InAl$_{3}$N$_{3}$As [Pm, No. 6] by DFT-LDA → average DOS within approximately ±0.2 eV of the Fermi level 0.074 states/eV per atom
Ti$_{6}$In$_{2}$O [P4/mmm, No. 123] by rev-vdW-DF2 → average DOS within approximately ±0.2 eV of the Fermi level 1.220 states/eV per atom
copper dialuminide [Immm, No. 71] by r2SCAN-L → average DOS within approximately ±0.2 eV of the Fermi level 0.347 states/eV per atom, average Fermi velocity 10.41 10⁵ m/s
CaPd$_{2}$PAs [I4mm, No. 107] by HSE06 hybrid DFT → average DOS within approximately ±0.2 eV of the Fermi level 0.309 states/eV per atom
HfAgCuIn [F-43m, No. 216] by DFT (PBEsol) → average DOS within approximately ±0.2 eV of the Fermi level 0.341 states/eV per atom, average Fermi velocity 7.116 10⁵ m/s, Hill shear modulus 37.48 GPa, Hill Young's modulus E$_{H}$ 102.6 GPa, elastic constant C$_{11}$ 150.5 GPa, elastic constant C$_{12}$ 119.8 GPa
La2ZnCu3 [Pmm2] by r2SCAN meta-GGA → average DOS within approximately ±0.2 eV of the Fermi level 0.639 states/eV per atom, orientationally averaged unscreened plasma frequency 4.586 eV, directionally averaged resistivity–mean free path product 13.86 10⁻¹⁶ Ω m²
In$_{4}$AlN$_{4}$Sb [R3m, No. 160] by MGGAC (remark: doubtful) → average DOS within approximately ±0.2 eV of the Fermi level 0.156 states/eV per atom
L12-ordered CrPt$_{3}$, (110) in-plane biaxial strain of +2.25% by AM05 → average DOS within approximately ±0.2 eV of the Fermi level 1.250 states/eV per atom, average Fermi velocity 2.882 10⁵ m/s, spin polarization P close to the Fermi level 58.72 %, largest on-site spin moment 2.707 Bohr magnetons, total energy per atom referenced to zero strain 20.79 meV atom⁻¹, average in-plane normal stress (+ tensile, − compressive) 10.16 GPa [measured: unstrained CrPt3 (Pm-3m): ordered moment = 2.22 μB (for Cr, 300 K, ordered alloy)]
YHf$_{2}$N$_{3}$ [P-3m1, No. 164], +2% axial strain along [0001] at fixed cross-section by HSE06 hybrid DFT → average DOS within approximately ±0.2 eV of the Fermi level 0.216 states/eV per atom, total energy per atom referenced to zero strain 7.045 meV atom⁻¹, uniaxial normal stress (compression negative) 9.024 GPa
CaAs3 [C2/m] by r2SCAN meta-GGA → average DOS within approximately ±0.2 eV of the Fermi level 0.059 states/eV per atom
Ta$_{2}$HfC$_{3}$ [Immm, No. 71] by rSCAN → average DOS within approximately ±0.2 eV of the Fermi level 0.262 states/eV per atom
Zr$_{2}$Se [P6$_{3}$/mmc, No. 194] by TPSS → average DOS within approximately ±0.2 eV of the Fermi level 0.529 states/eV per atom
Hf2TaAl [P4/mmm] by DFT (PBEsol) → average DOS within approximately ±0.2 eV of the Fermi level 1.113 states/eV per atom, average Fermi velocity 2.816 10⁵ m/s, Hill shear modulus 55.41 GPa, Hill Young's modulus E$_{H}$ 146.2 GPa, elastic constant C$_{11}$ 176.2 GPa, elastic constant C$_{12}$ 109.4 GPa
La$_{3}$Ge [I4/mmm, No. 139] by WC → average DOS within approximately ±0.2 eV of the Fermi level 1.179 states/eV per atom, average Fermi velocity 4.199 10⁵ m/s
YIrPO [P4/nmm, No. 129] by HSE06 hybrid DFT → average DOS within approximately ±0.2 eV of the Fermi level 0.185 states/eV per atom
RuO2 [P42/mnm] by rSCAN → average DOS within approximately ±0.2 eV of the Fermi level 0.523 states/eV per atom